Computed values

N1 Nb1 (P-6m2, #187), interstitial Cl (Cl_i) diffusion, resting state: Cl_N + kicked-out N, values at the highest TS for 3D diffusion, Cl coordination: 1 N + 1 Nb, off-lattice host N by DFT-r2SCAN → vibrational energy ħω of Cl in the fixed host (lower of two modes across the path) 51 meV, vibrational energy ħω of Cl in the fixed host (higher of two modes across the path) 72 meV
C1 Nb1 (Fm-3m, #225), interstitial Cl (Cl_i) diffusion, at the rate-limiting saddle point for three-dimensional migration, Cl adjacent to 4 C and 3 Nb, while at equilibrium Cl replaces one C and pushes it off its site by DFT-r2SCAN → vibrational energy ħω of Cl in the fixed host (lower of two modes across the path) 57 meV, vibrational energy ħω of Cl in the fixed host (higher of two modes across the path) 57 meV